According to r²SCAN, In2Ga3Al2N7 (Cm, #8) has an a of 10.81 Å, a length of lattice vector b of 3.244 Å and a unit-cell parameter c of 9.757 Å.
At the r²SCAN level, In_{Si} in dimagnesium silicate (Fddd, #70) (site fraction 1/4) shows an a of 5.973 Å, a length of lattice vector b of 9.583 Å, a unit-cell parameter c of 10.76 Å, a mean distance between the dopant and its 4 nearest neighbours of 2.009 Å and a relative change in volume per atom of 5.618 %.
When Cu2GeSe3 (tetragonal) is measured, the density is 5.57 g/cm³ (300 K). According to HSE, copper germanium selenide (Cmc21, #36) has an a of 11.80 Å, a length of lattice vector b of 6.842 Å, a unit-cell parameter c of 6.507 Å, a density of 5.520 g/cm3, an average nearest-neighbor distance of 2.382 Å and a smallest interatomic separation of 2.339 Å.
At the r²SCAN level, S_{N} (site 1 of 3) in ordered ZnSn0.5Ge0.5N2 (Pmn21, #31) (site fraction 1/16) shows an a of 6.583 Å, a length of lattice vector b of 5.784 Å, a unit-cell parameter c of 5.407 Å, a mean distance between the dopant and its 4 nearest neighbours of 2.355 Å and a relative change in volume per atom of 4.301 %.
According to r²SCAN, Al_{Be} in ordered Na0.5Li0.5BeP (P-3m1, #164) (site fraction 1/8) has an a of 3.684 Å, a unit-cell parameter c of 8.109 Å, a mean distance between the dopant and its 3 nearest neighbours of 2.311 Å and a relative change in volume per atom of 2.387 %.
At the r²SCAN level, H_{O} in corundum-type vanadium trioxide (site fraction 1/24) shows an a of 4.988 Å, a unit-cell parameter c of 13.96 Å, a mean distance between the dopant and its 4 nearest neighbours of 2.038 Å and a relative change in volume per atom of 0.176 %.
According to GGA-PBEsol, Ni substituting for Ir in Hf2MnIr (Fm-3m) (1 in 8) has an a of 6.350 Å, a mean distance between the dopant and its 8 nearest neighbours of 2.716 Å and a relative change in volume per atom of -0.565 %.
At the r²SCAN level, As_{Te} (site 3 of 6) in Cd4Hg3SeTe6 (P1, #1) (site fraction 1/12) shows an a of 4.560 Å, a length of lattice vector b of 10.24 Å, a unit-cell parameter c of 11.20 Å, a mean distance between the dopant and its 4 nearest neighbours of 2.586 Å and a relative change in volume per atom of -1.809 %.
According to r²SCAN, S_{Te} in PdTeI (P42/mmc, #131) (site fraction 1/8) has an a of 7.941 Å, a unit-cell parameter c of 5.661 Å, a mean distance between the dopant and its 4 nearest neighbours of 2.612 Å and a relative change in volume per atom of -1.606 %.
At the r²SCAN level, Br substituting for C (site 1 of 2) in W2C (P-31m) (1 in 9) shows an a of 5.358 Å, a unit-cell parameter c of 4.803 Å, a mean distance between the dopant and its 6 nearest neighbours of 2.451 Å and a relative change in volume per atom of 6.007 %.
At the r²SCAN level, Pd_{Ni} in LaIr3Ni2 (P6/mmm, #191) (site fraction 1/12) shows an a of 5.280 Å, a unit-cell parameter c of 4.064 Å, a mean distance between the dopant and its 6 nearest neighbours of 2.614 Å and a relative change in volume per atom of 0.912 %.
According to r²SCAN, Ge substituting for Bi in Ba2LuBiO6 (R-3) (1 in 4) has an a of 5.989 Å, a unit-cell parameter c of 14.63 Å, a mean distance between the dopant and its 6 nearest neighbours of 1.953 Å and a relative change in volume per atom of -2.682 %.
At the r²SCAN level, Ba2PdAu6Si (R-3m, #166) shows an a of 6.664 Å and a unit-cell parameter c of 18.80 Å.
At the r²SCAN+D3(BJ) level, Se_{Br} in ordered Hf0.5Ti0.5Br3 (P-31m, #162) (x_Se = 5.56%) shows an a of 6.652 Å, a unit-cell parameter c of 6.253 Å, a mean distance between the dopant and its 2 nearest neighbours of 2.476 Å and a relative change in volume per atom of 0.924 %.
According to r²SCAN, Te substituting for As (next to 1 Al and 3 In) in In2AlAs2Sb (Cm) (1 in 12) has an a of 14.44 Å, a length of lattice vector b of 4.334 Å, a unit-cell parameter c of 6.155 Å, a mean distance between the dopant and its 4 nearest neighbours of 2.858 Å and a relative change in volume per atom of 2.440 %.
According to r²SCAN, Pb_{In} (next to 3 Cu, 3 In and 8 Ni) in Ni5Cu3In4 (P3m1, #156) (site fraction 1/12) has an a of 4.266 Å, a unit-cell parameter c of 10.64 Å, a mean distance between the dopant and its 14 nearest neighbours of 2.857 Å and a relative change in volume per atom of 0.802 %.
At the r²SCAN level, Ta substituting for Zr in Zr2IrNi3Si4 (P-4m2) (1 in 8) shows an a of 3.773 Å, a unit-cell parameter c of 9.719 Å and a relative change in volume per atom of -0.814 %.
According to r²SCAN, Cd_{Cu} in stannite Cu2HgSnSe4 (site fraction 1/8) has an a of 5.931 Å, a unit-cell parameter c of 11.55 Å, a mean distance between the dopant and its 4 nearest neighbours of 2.653 Å and a relative change in volume per atom of 2.918 %.
According to r²SCAN, Sc2CoSi2 (C2/m, #12) has an a of 9.845 Å, a length of lattice vector b of 3.939 Å, a unit-cell parameter c of 9.411 Å, a density of 4.262 g/cm3, an average nearest-neighbor distance of 2.461 Å and an angle β between the conventional lattice vectors a and c of 118.9 deg.
At the r²SCAN level, a two-dimensional (2D) nanosheet of ScAgP2Se6 shows an a of 6.503 Å and a vertical distance between the top and bottom atoms of 3.504 Å.
According to r²SCAN, Co4Pt5Ni (P4/mmm, #123) has an a of 2.683 Å and a unit-cell parameter c of 18.46 Å.
According to r²SCAN, Sn_{Zn} in Ni9ZnSb2 (P4/mmm, #123) (site fraction 1/4) has an a of 3.661 Å, a unit-cell parameter c of 10.89 Å, a mean distance between the dopant and its 12 nearest neighbours of 2.591 Å and a relative change in volume per atom of 0.986 %.
At the r²SCAN level, ScHfIr2 (P4/mmm) shows an a of 3.131 Å and a unit-cell parameter c of 6.952 Å.
At the r²SCAN level, NiAg4Al5 (Pm, #6) shows an a of 2.910 Å, a length of lattice vector b of 4.237 Å and a unit-cell parameter c of 12.67 Å.